{"compound": "ordered InAs0.75P0.25", "space_group": "Pmm2, no. 25", "method": "QSGW", "minimum direct band gap (QSGW) [eV]": 0.79}
{"compound": "ScGa2", "space_group": "P6/mmm, no. 191", "method": "r2SCAN", "B_0 [GPa]": 90}